Computed values

Compound	Space group	Case	Method	Remark	Result
TaO(OH)3(H2O)2 + C5H2F6O2 = Ta(C5HF6O2)(OH)4 + 2 H2O (aqueous)	-	ligand, in any protonation state: hexafluoroacetylacetonate	LC-ωPBE-D3(BJ)/SMD//B3LYP-D4 with no outer waters	not checked against measurements, and ωB97M-V/SMD's mean absolute error on binding constants is 8.1 log units	base-10 logarithm of the equilibrium constant at 25 °C 9.8
the gas-phase dissociative electron attachment e⁻ + SnMeF3 → SnMeF2⁻ + F	-	-	r²SCAN-D4//ωB97X-D3(BJ)	not checked against measurements	thermochemical threshold at 0 K 2.07 eV
the gas-phase dissociation WHF5 → WF5 + H	-	-	B2GP-PLYP-D3(BJ)//ωB97X-D3(BJ)	not checked against measurements	bond cleavage energy at 0 K 1.95 eV
gaseous HfCl3(OPh)⁺	-	doublet, cation of: trichloro(phenoxo)hafnium	ωB97X-D3(BJ)	-	Hf–Cl interatomic distance (central atom to ligand) 2.294 angstrom; Hf–O distance 2.019 angstrom; narrowest Cl–Hf–Cl angle 112 °; largest Cl–Hf–Cl bond angle 113 °; smallest Cl–Hf–O valence angle 105 °; largest Cl–Hf–O bond angle 107 °
freestanding (111)-oriented Hf0.5Zr0.5O2 thin film 5 cation layers thick, cut from the ferroelectric orthorhombic Pca2_1 phase	-	polar axis c, Hf and Zr in alternate planes, at -1.5% biaxial strain, with 1 × (OH⁻ added on the positive face and H⁺ added on the negative face) per 44 Å² cell	one-shot HSE06 on r²SCAN+rVV10 orbitals and geometries	not checked against measurements; sensitive to the arrangement of H	ionisation potential shift relative to the clean slab (measured from the bulk valence band maximum, averaged over the two faces) -0.64 eV
bare (0001) face of ruthenium	-	TiCl4 adsorbed on a full inhibitor layer of bis(dimethylamino)dimethylsilane (bound by SiMe2(NMe2)2 → SiC6H17N2* + ½ H2; 1.9 per nm²), less one molecule per cell,, 1.57 nm² cell	r²SCAN+rVV10	-	d_min(Cl_molecule–Ru_surface) 2.44 angstrom; d_min(Ti_molecule–Ru_surface) 2.31 angstrom; vertical distance of the precursor's Ti above the undisturbed layer's highest heavy atom -2.5 angstrom; net molecular charge in the adsorbed state (Bader partitioning) -0.82 e
Si dangling bond with two Si and one O back bonds near the Si(001)/SiO2 interface	-	1.2 Å into the Si from interface 1, total charge 0, reaction: Si• + HCl → Si-Cl + H	RPBE	one path at one site in one model; the released atom ends up bonded, not free; an end point may not be fully relaxed; the path dips below its end; not checked against measurements	energy of the final state with respect to the neutral dangling bond plus free HCl 0.15 eV
Cu	#225	cleavage through a sheet of Si on Cu sites in the (111) plane, 4.52 Si per nm² or 1 per 4 primitive cells of the plane, neutral cell, cut between atomic planes 2.06 Å apart	r²SCAN+rVV10 on r²SCAN geometries	not checked against measurements	change in unrelaxed cleavage energy per Si atom with respect to the pristine crystal -0.50 eV; peak cohesive stress in unrelaxed cleavage, approximated by the stress at r2SCAN's peak-stress opening 22.5 GPa; estimated change in peak cohesive stress (σ_max − σ_max,pure)/σ_max,pure at the r2SCAN peak-traction opening -6.5 %
amorphous InGaZnO4 quenched at 3 K/ps	-	In atom (bonded to 5 O and 1 H; to 6 O without the defect; 1.92 Å from the defect) at an O vacancy holding two H (charge 0; as two H on metals; the missing O was bonded to 2 In and 1 Zn; nearest metals In at 2.0 Å, In at 2.1 Å, Zn at 2.2 Å, Ga at 2.9 Å and Zn at 3.3 Å)	HSE06 on r²SCAN geometries	such values missed their lab check, which had only other elements; a learned potential made the glass	¹¹⁵In quadrupolar coupling constant C_Q 236 MHz
ZnMe2 adsorbed on bare cubic TaN(100), distorted	-	coverage 0.65 per nm², intact	r²SCAN+rVV10	the thin slab distorts; the surface is metastable, as it has a lower form	Bader charge on the adsorbate (net, positive for electron loss) -0.13 e; adsorbate-induced work-function shift, Δφ -0.08 eV
gaseous SnCl4(OMe2)	-	name: tetrachloro(dimethyl ether)tin	ωB97M-V without VV10//ωB97X-D3(BJ)	-	dipole moment 5.23 D
Mg2Rh	#139	-	LAK	not checked against measurements	(ρ₀λ)_a, constant mean free path 15.2 ×10⁻¹⁶ Ω m²; (ρ₀λ)_c, constant mean free path 10.6 ×10⁻¹⁶ Ω m²; directionally averaged resistivity–mean free path product, constant-λ approximation 13.2 ×10⁻¹⁶ Ω m²
β-Si3N4(0001) surface with 6.0 NH2/nm² and 6.0 NH/nm²	-	reaction N-Hf(NH2)(NMe2)2* + NH3 → N-Hf(NH2)2(NMe2)* + HNMe2 (co-reactant's ligand exchange; following N-H* + Hf(NMe2)4 → N-Hf(NMe2)3* + HNMe2 and then N-Hf(NMe2)3* + NH3 → N-Hf(NH2)(NMe2)2* + HNMe2; the grafted Hf is bonded to one NH and one NH2 of the surface), 1.50 nm² cell	transition-state theory on HSE06-D3(BJ)//r²SCAN+rVV10	r2SCAN+rVV10 missed its lab check on barriers; the products lie above the transition state	log10 k (s⁻¹) for barrier crossing from the adsorbed state, 300 °C 7.2; log10 k (s⁻¹) for barrier crossing from the adsorbed state, 400 °C 8.0
non-crystalline In-Zn oxide of metal composition In:Zn = 1:5	-	O atom (bonded to 1 In and 3 Zn at 1.96 to 2.23 Å) (the lower in coupling of 2 such), defect-free, quenched sample 2	LAK on r²SCAN geometries	such values missed their lab check; a learned potential made the glass	¹⁷O quadrupole coupling constant (C_Q) -2.93 MHz
the aqueous oxidation of the Ge-Si bond of GeH(OH)2-SiH3 (a cluster model of SiGe) by H2O2	-	3 further explicit waters, etchant at 1 mol/L, multistep oxidation	PBE0-D3(BJ)/SMD//B3LYP-D4	this method missed its lab check; no saddle was found, so a constrained structure stands in for it	Gibbs free energy of TS3 (Si-O bond formation) relative to the separated reactants at 25 °C 55.8 kJ mol⁻¹
reaction O2* → 2 O* on Al-terminated RuAl(100) precovered with 16.7 O per nm²	-	1.07 nm² cell	r²SCAN+rVV10//rev-vdW-DF2	the same calculation in rev-vdW-DF2 missed its lab check on clean surfaces' barriers; the layer has a lower arrangement that the search missed; the barrier may be too high, as the path starts above the reactants' lowest state; the surface itself rearranges; counts from the reactant's rearranged layer; the top may be too high, as its layer is in a higher form than the reactant's; any barrier to entering the layer is left out; no saddle was found on the path	E_max(proposed path) − E(gas-phase reactant) -2.59 eV
amorphous SiO2 with 4.1 OH per nm²	-	tetrakis(ethylmethylamido)hafnium adsorbed on a full inhibitor layer of acetic acid (bound by AcOH + OH* → C2H3O2* + H2O; 3.4 per nm²), 1.45 nm² cell, gas at 10 Pa	transition-state theory on ωB97M-V//r²SCAN+rVV10	not checked against measurements; one patch of a glass that a learned potential made; the slab has a lower form; with estimated vibrations	common logarithm of the fraction of sites occupied by the intact molecule at equilibrium at 250 °C, disregarding reactions -11.4
H2O2 on hydroxylated rutile SnO2 (110) with 4.7 on-top OH and 4.7 bridging OH groups per nm²	-	coverage 0.78 per nm², intact	RPBE-D3//r²SCAN+rVV10	not checked against measurements; depends on the slab's thickness	adsorption energy, negative when adsorption is favourable -0.52 eV
gaseous HfCp2Br2	-	name: dibromobis(cyclopentadienyl)hafnium	ωB97X-D3(BJ)	-	ZPVE 4.719 eV
wurtzite AlN with 33.3% La on the cation sublattice	-	(0001) film at +1% biaxial strain, one quasi-random Al32La16N48 cell	DFT (r2SCAN)	not checked against measurements	ε_⊥(0) relative to c at fixed strain 16.19; ε_zz (static, z ∥ c) at constant strain 18.50
non-crystalline In-Zn oxide of metal composition In:Zn = 5:1	-	O atom (bonded to 1 In and 2 Zn; 1.65 Å from the defect) at interstitial H (charge +1; as a hydroxyl; nearest metals Zn at 2.2 Å, In at 2.5 Å, In at 2.5 Å, Zn at 2.7 Å and In at 2.8 Å)	DFT (r2SCAN)	such values missed their lab check; a learned potential made the glass	¹⁷O quadrupole coupling constant (C_Q) -3.75 MHz; asymmetry parameter of the nuclear quadrupole interaction 0.62
Si	-	interstitial osmium, charge 0, spin 1, about Td symmetry, nucleus: Si with 4 Si at 2.35 to 2.39 Å and 1 Os at 2.71 Å, 2.71 Å from the atom with the most spin, mean of 6 alike	hybrid DFT (HSE06)	rough, as it's sensitive to the k-mesh; the isotropic part lacks core polarization	²⁹Si isotropic hyperfine coupling constant 6.52 MHz; ²⁹Si anisotropic HFCC A_aniso (A∥ = A_iso + 2A_aniso) 0.48 MHz
AlN	-	pair made of carbon at the nitrogen position and interstitial hydrogen, in its lowest form at each charge	DD-r²SCAN	not checked against measurements	lowest principal elastic dipole moment at charge 0 (positive sign: defect expands the lattice) 2.9 eV; intermediate principal elastic dipole component, charge 0 (sign convention: positive = expansive) 8.3 eV; largest principal value of the elastic dipole tensor in charge state 0 (positive for lattice expansion) 8.5 eV
Ir	#225	interstitial O at the intrinsic stacking fault on (111)	DFT (r2SCAN)	-	Bader charge on O at the most stable fault site -0.95 e; nearest-neighbour distance of O at the lowest-energy site in the fault 1.95 angstrom; net atomic charge of O from Bader analysis, far from the fault -0.95 e; shortest interatomic distance to O at a site far from the fault 1.944 angstrom; defect relaxation volume away from the fault, in the bulk-like region 11.5 Å^3